With r2SCAN ΔSCF on r2SCAN+rVV10 geometries, we obtain for a C atom (in C6H16NSi; bonded to 3 H and Si; one of 2 alike) of the adsorbed product of the step O-H* + SiMe3(NEt2) → O-SiMe2(NEt2)* + CH4 on α-cristobalite SiO2(101) with 4.9 single silanols per nm² (coverage 0.61 per nm²) (remark: its lab check passed, but had no case like this; the product may have lower forms) a binding energy E<sub>b</sub> of the carbon 1s level with respect to the vacuum level of the surface without adsorbates (calibrated to one measured line) of 289.94 eV.
Calculations on a C atom (in C3H9Si; bonded to 3 H and Si; one of 3 alike) of reacted SiMe3Cl (split into C3H9Si (on O) and Cl (on Mo)) on half-monolayer (2×1) phase of O in triply coordinated sites on Mo(110) (0.89 nm⁻² coverage) with RPBE ΔSCF on r2SCAN+rVV10 geometries (remark: its lab check passed, but had no case like this; other products may be lower) yield a C 1s BE (vs. E<sub>F</sub>, one-point calibration to experiment) of 284.12 eV.
Calculations on a C atom (in C8H13HfO; bonded to 3 H and C) of the adsorbed product of the step O-H* + Hf(MeCp)2Me(OMe) → O-Hf(MeCp)Me(OMe)* + MeCpH on hydroxylated m-HfO<sub>2</sub>(-111) with terminal and bridging OH coverages of 2.3 and 2.3 nm⁻² (0.76 nm⁻² coverage) with r2SCAN ΔSCF on r2SCAN+rVV10 geometries (remark: its lab check passed, but had no case like this; the product may have lower forms) yield a binding energy E<sub>b</sub> of the carbon 1s level with respect to the vacuum level of the surface without adsorbates (calibrated to one measured line) of 290.16 eV.
With HSE06 ΔSCF on r2SCAN+rVV10 geometries, we obtain for a C atom (in C8H8O2Ru; bonded to H, 2 C and Ru; C-C 1.41 to 1.45 Å, C-Ru 2.19 Å; one of 2 alike) of the adsorbed product of the step Ru(chd)(CO)3 → Ru(chd)(CO)2* + CO (chd = 1,3-cyclohexadiene) on hydroxylated α-Al<sub>2</sub>O<sub>3</sub>(0001) surface with 15.3 bridging OH groups per nm² (0.73 nm⁻² coverage) (remark: its lab check passed, but had no case like this; the product may have lower forms) a binding energy E<sub>b</sub> of the carbon 1s level with respect to the vacuum level of the surface without adsorbates (calibrated to one measured line) of 289.32 eV.
Calculations on a C atom (in C2H5; bonded to 2 H and C, and to Al of the surface) of reacted ZnEt2 (split into C2H5Zn (on Al) and C2H5 (on Al)) on clean Al(111) surface (0.91 nm⁻² coverage) with PBEsol ΔSCF on r2SCAN+rVV10 geometries (remark: its lab check passed, but had no case like this; other products may be lower) yield a C 1s BE (vs. E<sub>F</sub>, one-point calibration to experiment) of 283.28 eV.
With RPBE ΔSCF on r2SCAN+rVV10 geometries, we obtain for a C atom (in C6H6Mo; bonded to H, 2 C and Mo; one of 6 alike) of reacted Mo(C6H6)2 (split into C6H6Mo (on O and Ru) and C6H6 (with no bond to the surface)) on (2×2)-O/Ru(0001) (0.25 ML, hcp hollow) (0.99 nm⁻² coverage) (remark: its lab check passed, but had no case like this; other products may be lower) a C 1s BE (vs. E<sub>F</sub>, one-point calibration to experiment) of 284.53 eV.
Calculations on a C atom (in C9H21O3Ti; bonded to 3 H and C; one of 6 alike) of the adsorbed product of the step N-H* + Ti(OiPr)4 → N-Ti(OiPr)3* + iPrOH on β-Si<sub>3</sub>N<sub>4</sub>(0001) (6.0 NH<sub>2</sub>/nm², 6.0 NH/nm²) (0.67 nm⁻² coverage) with PBEsol ΔSCF on r2SCAN+rVV10 geometries (remark: its lab check passed, but had no case like this; the product may have lower forms) yield a binding energy E<sub>b</sub> of the carbon 1s level with respect to the vacuum level of the surface without adsorbates (calibrated to one measured line) of 289.18 eV.
Calculations on a C atom (in C2H5; bonded to 2 H and C, and to Si of the surface) of reacted GaEt3 (split into C4H10FGa (with F from the slab, with no bond to the surface) and C2H5 (on Si)) on dimerized Si(100) (2×1) with a monolayer of F, one on each dimer atom (0.85 nm⁻² coverage) with PBEsol ΔSCF on r2SCAN+rVV10 geometries (remark: its lab check passed, but had no case like this; other products may be lower) yield a binding energy E<sub>b</sub> of the carbon 1s level with respect to the vacuum level of the surface without adsorbates (calibrated to one measured line) of 290.08 eV.
Calculations on a C atom (in C3H9Si; bonded to 3 H and Si; one of 3 alike) of reacted SiMe3Cl (split into C3H9Si (on Ir) and Cl (on Ir)) on bare Ir(111) (coverage 0.98 per nm²) with RPBE ΔSCF on r2SCAN+rVV10 geometries (remark: its lab check passed, but had no case like this; other products may be lower) yield a C 1s BE (vs. E<sub>F</sub>, one-point calibration to experiment) of 282.97 eV.
Calculations on a C atom (in C5H5; bonded to H and 2 C, and to Cu of the surface; one of 4 alike) of reacted MgCp2 (split into C5H5Mg (on Cu) and C5H5 (on Cu)) on clean Cu(111) surface (1.14 nm⁻² coverage) with PBEsol ΔSCF on r2SCAN+rVV10 geometries (remark: its lab check passed, but had no case like this; other products may be lower) yield a C 1s BE (vs. E<sub>F</sub>, one-point calibration to experiment) of 284.15 eV.